Computed values

## H-terminated Si(100)-(2×1) (one H per dimer atom) vs. a-SiO<sub>2</sub> (4.1 OH/nm²), initial uptake of tricarbonyl(trimethylenemethane)ruthenium after the inhibitor (dimethylamino)trimethylsilane (100 Pa; a layer with a one-molecule gap in each cell wherever it stays), precursor partial pressure 10 Pa
transition-state theory on rev-vdW-DF2//r2SCAN+rVV10 (no better than guessing on published processes) results
remark: this method missed its lab check on sticking probabilities; first steps on ideal surfaces, not a film's selectivity; one patch of a glass that a learned potential made; the reference surface relaxed to a lower form; the slab has a lower form; this approach missed its lab check on selectivity; uptake on H-terminated Si is rough; uptake on SiO2 is rough
log10 of the uptake rate on H-terminated Si normalized to that on SiO<sub>2</sub> at 150 °C: 2.6